First-principles data

When the initial uptake of tricarbonyl(trimethylenemethane)ruthenium after the inhibitor (dimethylamino)trimethylsilane (100 Pa; a layer with a one-molecule gap in each cell wherever it stays) on bare Ru(0001) versus amorphous SiO2 with 4.1 Si-CH3 per nm² (10 Pa precursor partial pressure) is calculated with transition-state theory on r²SCAN+rVV10 (no better than guessing on published processes) (remark: this method missed its lab check on sticking probabilities; first steps on ideal surfaces, not a film's selectivity; one patch of a glass that a learned potential made; the slab may have a lower form; this approach missed its lab check on selectivity; uptake on Ru(0001) may be too high; uptake on methylated SiO2 may be too low), the log10 of the uptake rate on Ru(0001) over that on methylated SiO2 (150 °C) is 19.5, the log10 of the uptake rate on Ru(0001) over that on methylated SiO2 (250 °C) is 16.2 and the log10 of the uptake rate on Ru(0001) over that on methylated SiO2 (350 °C) is 13.9.